Computed values

Task: estimate the DFT-r2SCAN result for monoclinic O7SrTe2 [P2/c, no. 13].
Answer: calculated band gap 2.40 eV